Simulation summary

formula	space group	method	result
SmNi2Sb2	P4/nmm	r2SCAN+rVV10, with independent particles	film's extinction coefficient k at 193 nm 2.39; film's refractive index n at 193 nm 1.61; thickness for an optical density of 3 at 193 nm 45 nm
3R-CaGe2	R-3m, rhombohedral	r2SCAN, with independent particles	film's extinction coefficient k at 193 nm 2.06; film's refractive index n at 193 nm 0.98
rhombohedral SnAg3Mg4	R-3m, rhombohedral	r2SCAN, with independent particles	film's extinction coefficient k at 193 nm 1.46; film's refractive index n at 193 nm 0.55; thickness for an optical density of 3 at 193 nm 81 nm
cubic Co25Ti4	I-43m, cubic	r2SCAN, with independent particles	film's extinction coefficient k at 193 nm 1.93; film's refractive index n at 193 nm 1.00; thickness for an optical density of 3 at 193 nm 59 nm
cubic Ni4Ca3Si4	I-43m, cubic	r2SCAN, with independent particles	film's extinction coefficient k at 193 nm 1.66; film's refractive index n at 193 nm 1.46; thickness for an optical density of 3 at 193 nm 66 nm
hexagonal SnIr2Sb	P-6m2, hexagonal	r2SCAN+rVV10, with independent particles	film's extinction coefficient k at 193 nm 2.43; film's refractive index n at 193 nm 1.82; thickness for an optical density of 3 at 193 nm 44 nm
tetragonal Bi3Mg4Rb	P4/mmm, tetragonal	r2SCAN+rVV10 with the gap of HSE06, with independent particles	film's extinction coefficient k at 193 nm 1.96; film's refractive index n at 193 nm 0.76
W3Fe3C	Fd-3m	r2SCAN, with independent particles	film's extinction coefficient k at 193 nm 2.31; film's refractive index n at 193 nm 1.77; thickness for an optical density of 3 at 193 nm 46 nm
UIr2Ge2	P4/nmm	r2SCAN, with independent particles	film's extinction coefficient k at 193 nm 1.96; film's refractive index n at 193 nm 2.27
trigonal GeSb4S7	P-3m1, trigonal	r2SCAN with the gap of HSE06, with independent particles	film's extinction coefficient k at 193 nm 1.91; film's refractive index n at 193 nm 1.13
orthorhombic IrY3	Pnma, orthorhombic	r2SCAN, with independent particles	film's extinction coefficient k at 193 nm 1.54; film's refractive index n at 193 nm 1.10; thickness for an optical density of 3 at 193 nm 73 nm
LiCrSi2O6	C2/c	r2SCAN+U with the gap of HSE06, with independent particles	film's extinction coefficient k at 193 nm 0.17; film's refractive index n at 193 nm 2.15